When NH2 on CH2CHCH2-precovered Rh(111) (3.0 CH2CHCH2/nm²) (periodic surface cell of 1.01 square nanometres) is calculated with rev-vdW-DF2, the shortest bond from adsorbate N to surface Rh is 2.07 Å and the N-H bond length within the adsorbate is 1.02 Å.